Compound & Symmetry & Case & Functional & Adsorption energy of CO in the random phase approximation [eV] \\
\hline
Sc₂AgSe(0 1 0) surface & Cmcm & - & RPA, on RPBE's structures & -0.45 \\
TiGa2 & I41/amd & (001) surface, sites: 2 & RPA, on RPBE's structures & -1.04 \\
La₃Rh₄P₄(0 0 1) surface & Immm & - & RPA, on RPBE's structures & -1.29 \\
Hf₃Ni₄Ge₄(0 0 1) surface & Immm & - & RPA, on RPBE's structures & -1.98 \\